{"formula": "KY4Ge5", "sg": "Cmcm", "case": "(010) surface", "xc": "r2SCAN", "E_surf [J/m2]": 0.10}